zirconium mononitride (Fm-3m), F at a vacancy trap on the Zr sublattice, F adjacent to 3 Zr and 4 N | RPBE on rescaled r2SCAN geometries (remark: not checked against measurements) | binding energy Eb between the vacancy and the F interstitial (zero-point vibrations omitted, positive if binding is favourable) 1.41 eV | F–vacancy binding energy (relative to interstitial F, positive for attraction, with r2SCAN ZPE correction) 1.43 eV
cobalt monosilicide (P213), F at a vacancy trap on the Si sublattice, F adjacent to 6 Co and 3 Si | r²SCAN (remark: not checked against measurements) | binding energy Eb between the vacancy and the F interstitial (zero-point vibrations omitted, positive if binding is favourable) 3.41 eV | interstitial F–vacancy binding energy including zero-point energy (positive = attractive) 3.44 eV
IrAl (Pm-3m), F at a vacancy trap on the Ir sublattice, F adjacent to 6 Al | RPBE on rescaled r2SCAN geometries (remark: not checked against measurements; the real crystal is probably full of vacancies, unlike this ideal one) | binding energy Eb between the vacancy and the F interstitial (zero-point vibrations omitted, positive if binding is favourable) 3.34 eV | F–vacancy binding energy (relative to interstitial F, positive for attraction, with r2SCAN ZPE correction) 3.38 eV
rhodium aluminide (Pm-3m), F at a vacancy trap on the Rh sublattice, F adjacent to 2 Al | RPBE on rescaled r2SCAN geometries (remark: not checked against measurements) | binding energy Eb between the vacancy and the F interstitial (zero-point vibrations omitted, positive if binding is favourable) 2.68 eV | F–vacancy binding energy (relative to interstitial F, positive for attraction, with r2SCAN ZPE correction) 2.70 eV
hafnium mononitride (Fm-3m), F at a vacancy trap on the N sublattice, F adjacent to 6 Hf | r²SCAN (remark: not checked against measurements) | binding energy Eb between the vacancy and the F interstitial (zero-point vibrations omitted, positive if binding is favourable) 2.09 eV | interstitial F–vacancy binding energy including zero-point energy (positive = attractive) 2.17 eV
ScAl (Pm-3m), F trapped at a vacancy of Sc, F next to 2 Al and 3 Sc | PBEsol on rescaled r2SCAN geometries (remark: not checked against measurements) | binding energy Eb between the vacancy and the F interstitial (zero-point vibrations omitted, positive if binding is favourable) 0.31 eV | F–vacancy binding energy (relative to interstitial F, positive for attraction, with r2SCAN ZPE correction) 0.30 eV
RuSi (Pm-3m), F trapped at a vacancy of Ru, F next to 3 Si and 1 Ru | RPBE on rescaled r2SCAN geometries (remark: not checked against measurements) | binding energy Eb between the vacancy and the F interstitial (zero-point vibrations omitted, positive if binding is favourable) 2.74 eV | F–vacancy binding energy (relative to interstitial F, positive for attraction, with r2SCAN ZPE correction) 2.77 eV
NiAl (Pm-3m), F trapped at a vacancy of Ni, F next to 2 Al | PBEsol on rescaled r2SCAN geometries (remark: not checked against measurements) | binding energy Eb between the vacancy and the F interstitial (zero-point vibrations omitted, positive if binding is favourable) 2.11 eV | F–vacancy binding energy (relative to interstitial F, positive for attraction, with r2SCAN ZPE correction) 2.13 eV